Computed values

revTPSS gives a two-dimensional crystal of ordered Sn0.5Ge0.5Se2 an ionization potential of 5.9 eV.
r2SCAN+D4 gives MgNaSb (001) (P4/nmm) (7.6 Å film) an ionization potential of 3.3 eV.
r2SCAN meta-GGA gives the (001) surface plane of CoPSe (cobalt phosphoselenide) (P213) (8.3 Å film) an ionization potential of 5.2 eV.
DFT (PBEsol) gives a thin (100)-oriented layer of KNa2O4V (about 14 Å thick (on the ordered crystal's own axes), with Se for the outermost O) an ionization potential of 6.1 eV.
DFT-LDA gives the (001) surface of PbSn2S2Se (Cmc21) (8.8 Å film) an ionization potential of 5.0 eV.
rVV10 gives a two-dimensional crystal of S2Sb4SeTe3 (Cm) (2 layers) (remark: doubtful) an ionization potential of 6.1 eV.
HISS+SOC gives the (010) surface of SrV2O6 (C2/m) (3.6 Å film) an ionization potential of 8.6 eV.
r2SCAN+rVV10 gives F6GaInMn (11-20) (P312) (10.9 Å film) an ionization potential of 6.0 eV.